Simulation summary

[DFT (r2SCAN)] cubic CrGe (P213, #198), dilute boron substituting for germanium (BGe): ΔH_sol at saturation = 2.13 eV, volume change = -11.8 Å³ per solute atom